Simulation summary

Task: estimate the DFT (r2SCAN) result for BaAs (P-62m).
Answer: density 4.84 g/cm³, energy above competing phases -11 meV/atom and cohesive energy 3.75 eV/atom

Q: What does PBEsol, with HSE06's band energies give for ScInN2 (Pna2_1)?
A: The size of the Seebeck coefficient with 10¹⁸ electrons per cm³, by that model is 350 μV/K and the electrons' density-of-states mass on HSE06's bands is 0.46 mₑ.

Q: What does DFT (r2SCAN) give for SrCu4Si (Cmmm)?
A: The mean ε2 of the transitions between bands from 800 to 2500 nm is 28.8, the mean absorption of a small sphere in water from 700 to 1350 nm is 4.2 μm² per μm³ and the mean absorption of a small sphere in water from 400 to 700 nm is 28.3 μm² per μm³.

Q: What does DFT (r2SCAN) give for LiNd2S3 (C2/m)?
A: The width of the clear window above the lowest plasmon is 0.00 eV, the width of the hyperbolic range of photon energy is 0.00 eV, the chroma C* is 18, the lightness L* is 34, the redness a* is -2 and the yellowness b* is -18.

Q: What does r2SCANh give for niter (KNO3)?
A: The calculated band gap is 4.61 eV.

Task: estimate the r2SCANh result for Ag2ZnSiO4 (Pc).
Answer: energy of formation -1.64 eV per atom

Task: estimate the DFT (r2SCAN) result for CaSn2O3 (Pnma).
Answer: lattice thermal conductivity in its best direction at 300 K by the Boltzmann equation in r2SCAN 7.51 W/(m K)

Task: estimate the DFT (r2SCAN) result for TiSnO4 (Cmm2).
Answer: net moment 0.00 μB per atom

Task: estimate the hybrid DFT (HSE06) result for stannite CuZn2InS4 (I-42m).
Answer: calculated least direct gap 2.09 eV

Task: estimate the r2SCAN+rVV10 result for In3AsSe2S (Cm).
Answer: density 5.04 g/cm³, energy above competing phases 37 meV/atom and cohesive energy 3.35 eV/atom

Task: estimate the DFT (r2SCAN) result for Y5Ga2O2 (Imma).
Answer: volume 22.1 Å³ per atom

Task: estimate the HSE06+D3 result for (NH4)2HgCl4 (Cmce).
Answer: calculated least direct gap 3.15 eV, density 2.78 g/cm³ and energy above competing phases 16 meV/atom

Q: What does HSEsol give for CdAuO2 (P-1)?
A: The static permittivity is 10.2.

Task: estimate the r2SCAN+rVV10 result for the (010) surface of TeSO4 (Cc).
Answer: surface energy 0.60 J/m²

Q: What does DFT (r2SCAN) give for ordoñezite (ZnSb2O6)?
A: The density is 6.60 g/cm³, the energy above competing phases is -117 meV/atom and the cohesive energy is 4.23 eV/atom.
As measured, ZnSb2O6 (P42/mnm) has a density of 6.635 g/cm³ (ordoñezite).

Q: What does DFT (r2SCAN) give for Ti7Al6 (I4/mmm)?
A: The volume is 16.2 Å³ per atom.